Mo2GeSi3 (Amm2), +0.8% uniaxial strain along [100]
functional: DFT-PBE
density of states within about 0.2 eV of the Fermi level: 0.090 states/eV per atom

rhombohedral AgCrTe2 (R3m), +1% equibiaxial strain in (0001)
functional: DFT-PBE
volume: 26.8 Å³/atom

trigonal AsBiCd2Te6 (P31m)
functional: RPBE
density of states within about 0.2 eV of the Fermi level: 0.590 states/eV per atom

monoclinic ordered Cd0.75Hg0.25Te (Pm), uniaxial [010] strain of +1.5%
functional: DFT-r2SCAN
calculated band gap: 0.56 eV
expt.: Cd0.75Hg0.25Te (alloy, F-43m): optical gap 1.03 eV (film, electrodeposited, annealed at 300 C, optical absorption)

Ga3Al2N3As2 (R3m)
functional: AM05
density of states within about 0.2 eV of the Fermi level: 0.141 states/eV per atom

MgGeSi2O6 (R3)
functional: mBJ
calculated band gap: 5.55 eV

Al7P6As (R3m)
functional: GFN1-xTB (tight binding)
elastic constant C44: 31.95 GPa
Poisson's ratio (Hill average): 0.275
Vickers hardness (empirical estimate): 5.506 GPa
longitudinal speed of sound in a polycrystal: 6.877 km/s
transverse speed of sound in a polycrystal: 3.832 km/s
elastic Debye temperature: 457.0 K

AlAg (Pm-3m)
functional: DFT-PBE
formation energy: 0.03 eV/atom